DFT results

VMnPtGa [F-43m] by r²SCAN → states at Fermi level with spin-orbit coupling 0.34 per eV per atom
BaZnSn4 [Cmcm] by r²SCAN → states at Fermi level with spin-orbit coupling 0.39 per eV per atom
Hf2Ni2Al [P4/mbm] by r²SCAN → states at Fermi level with spin-orbit coupling 0.60 per eV per atom, cohesive energy with spin-orbit coupling 5.55 eV/atom
CoIr2 [Cmcm] by r²SCAN → states at Fermi level with spin-orbit coupling 0.82 per eV per atom, cohesive energy with spin-orbit coupling 5.78 eV/atom
RhPtSb2 [P-3m1] by r²SCAN → states at Fermi level with spin-orbit coupling 0.45 per eV per atom
PuPt5 [F-43m] by r²SCAN → states at Fermi level with spin-orbit coupling 0.71 per eV per atom
Li3Pd2Sn [Fddd] by r²SCAN → states at Fermi level with spin-orbit coupling 0.25 per eV per atom
YMgSn [I4/mmm] by r²SCAN → states at Fermi level with spin-orbit coupling 0.33 per eV per atom